Simulation summary

When the carbon-depositing step CCO* → CO* + C* on the (110) face of molybdenum is calculated with r2SCAN+rVV10//rev-vdW-DF2 (remark: the same calculation in rev-vdW-DF2 missed its lab check), the activation barrier from the adsorbed reactant is 0.89 eV.

We ran optB88-vdW//rev-vdW-DF2 on the reaction Ru(OH)* → RuO* + H* on Ru(0001) (remark: the same calculation in rev-vdW-DF2 missed its lab check) and found that its activation barrier from the adsorbed reactant is 1.34 eV.